compound	case	functional	remark	mean length of the bonds involved in the stretch [angstrom]
α-cristobalite SiO2(101) with 4.9 single silanols per nm²	band of the Si-O stretch of OH bonded to Si (mixed with the motion of the slab's own bonds; 3 modes per cell) at the reacting site after the step Al-O-H* + HfCl4 → Al-O-HfCl3* + HCl (earlier: AlMe3 monomer binds at O-H and loses Me as CH4, then H2O replaces the grafted group's Me with OH, releasing CH4 (twice)), 1.6 nm² cell	DFT (PBEsol)	the product may have lower forms	1.632